Cl/Si(111) at a coverage of one Cl on every top-layer Si atom, etch step (*Si)3SiCl + MeOH(g) → (*Si)3Si(OCH3) + HCl(g) (MeOH replacing Cl), 1.15 nm² cell; transition-state theory on RPBE//r2SCAN+rVV10 (remark: r2SCAN+rVV10 missed its lab check on barriers); log base 10 of the number of barrier crossings per second per open site from the gas at 25 °C and 1 Torr -44.2; log base 10 of the number of barrier crossings per second per open site from the gas at 250 °C and 1 Torr -24.9; log base 10 of the number of barrier crossings per second per open site from the gas at 600 °C and 1 Torr -14.6
OH-terminated α-cristobalite SiO2(101), 4.9 single SiOH/nm², reaction O-SiH2I* + O3 → O-SiHI(OOOH)* (oxidant's insertion; following O-H* + SiH2I2 → O-SiH2I* + HI; the grafted Si is bonded to one O of the surface), 1.63 nm² cell; transition-state theory on HSE06-D3(BJ)//r2SCAN+rVV10 (remark: not checked against measurements; one determinant describes ozone poorly); decadic logarithm of the rate per available site in 1/s, from the gas phase over the barrier, at 1 Torr and 100 °C 0.8; decadic logarithm of the rate per available site in 1/s, from the gas phase over the barrier, at 1 Torr and 200 °C 1.1; decadic logarithm of the rate per available site in 1/s, from the gas phase over the barrier, at 1 Torr and 300 °C 1.3; decadic logarithm of the rate per available site in 1/s, from the gas phase over the barrier, at 1 Torr and 400 °C 1.5; log10 of the rate coefficient in s⁻¹ for crossing the barrier out of the adsorbed state at 100 °C 10.2
(100) surface of Si0.5Ge0.5 in the 2×1 reconstruction with one H at each end of every dimer, etch step (*Ge)(*GeH)(*Si)Si(OH) + H2O(g) → (*Ge)(*Si)Si(OH)2 + *GeH2 (H2O breaking the Si-Ge dimer bond), at the Si that starts bonded to O at 1.66, Si at 2.36, Ge at 2.40 and Ge at 2.46 Å, whose 2.46 Å bond breaks, 1.22 nm² cell; transition-state theory on rev-vdW-DF2//r2SCAN+rVV10 (remark: r2SCAN+rVV10 missed its lab check on barriers; one random arrangement of the alloy); log base 10 of the number of barrier crossings per second per open site from the gas at 25 °C and 1 Torr -9.6; log base 10 of the number of barrier crossings per second per open site from the gas at 250 °C and 1 Torr -4.4; log base 10 of the number of barrier crossings per second per open site from the gas at 600 °C and 1 Torr -1.5; common logarithm of the rate coefficient in s⁻¹ for crossing the barrier from the adsorbed state at 25 °C -6.1; common logarithm of the rate coefficient in s⁻¹ for crossing the barrier from the adsorbed state at 250 °C 1.7; common logarithm of the rate coefficient in s⁻¹ for crossing the barrier from the adsorbed state at 600 °C 5.9